First-principles data

Q: What does DD-r²SCAN give for N on C's site next to a vacancy of C in 4H-SiC in P63mc (on the hexagonal site of C and the quasi-cubic site of C, net spin 0 μB at charge +3 and 1 μB at charge +2, in a metastable form at charge +2) (remark: the pair isn't bound at some charges; from an extrapolated curve; such barriers missed their lab check, and real ones can be far lower)?
A: The electron capture barrier E_b (classical, CCD, initial charge state q = +3) is 1.65 eV.

Q: What does HSE06 give for an interstitial Ta atom (Ta(i)) in β-Si3N4 (net spin 1 μB at charge 0 and 0 μB at charge -1, in a metastable form at charge -1) (remark: one charge is never the lowest (negative U); such barriers missed their lab check, and real ones can be far lower)?
A: The electron capture barrier E_b (classical, CCD, initial charge state q = 0) is 0.01 eV and the Marcus barrier for electron capture in charge state 0 is 0.00 eV.